Simulation summary

Task: estimate the HSE06 result for Sn2CSi5 (space group Cmm2) (remark: doubtful: it includes the strain energy of another functional's geometry).
Answer: E_f 0.38 eV/atom

Task: estimate the revTPSS result for Y2Sc2AlN5 (space group R3m) (remark: doubtful: it includes the strain energy of another functional's geometry).
Answer: E_f -1.66 eV/atom

Q: What does PBEsol give for Hf2TaIrO8 (space group Cmm2)?
A: The E_f is -2.71 eV/atom.

Q: What does RPA@PBEsol give for β1-trinickel silicide (remark: doubtful: it includes the strain energy of another functional's geometry)?
A: The E_f is -0.40 eV/atom.
In the lab, it shows a formation enthalpy of -149 kJ/mol (298 K).

Q: What does PBEsol+D3(BJ) give for ordered Cs0.5Rb0.5Li2As0.5P0.5 (space group Pmm2)?
A: The E_f is -0.59 eV/atom.

Q: What does r2SCAN+D3(BJ) give for Ga3NP2 (space group Imm2) (remark: doubtful: it includes the strain energy of another functional's geometry)?
A: The E_f is -0.45 eV/atom.

Q: What does LDA give for ZrHf3CN3 (space group Amm2) (remark: doubtful: it includes the strain energy of another functional's geometry)?
A: The E_f is -1.93 eV/atom.

Q: What does WC give for Sr2Y2AgAuSe6 (space group Amm2) (remark: doubtful: it includes the strain energy of another functional's geometry)?
A: The E_f is -1.52 eV/atom.